DFT results

| crystal | system | functional | remark | areal density of contacts between barium in the film and ruthenium in the electrode [per nm²] | minimum distance between Ba in the film and Ru in the electrode [Å] | average length of interfacial contacts between Ba atoms of the film and Ru atoms of the electrode [Å] |
|---|---|---|---|---|---|---|
| BaTiO3(001) thin-film capacitor (polar tetragonal P4mm phase) with O-terminated RuO2(110) electrodes at zero bias (short circuit) | 11 cation planes thick, ending in BaO, rutile RuO2 strained to fit the film, single domain, polarity named as it started, at the interface that the polarization points away from | r2SCAN+rVV10 | not checked against measurements; the film didn't stay uniform, so its phase and any polarization are only the starting ones; an interface reacted | 24.2 | 3.27 | 3.88 |